DFT results

With rev-vdW-DF2, we obtain for the transition state for H diffusion into Pd(100) (H coverage 1.6 atoms/nm², between the most stable subsurface sites at depths of up to 2.15 Å and 2.15–4.3 Å) a max. host atom displacement of 0.17 Å and a host strain energy E_strain of 0.19 eV.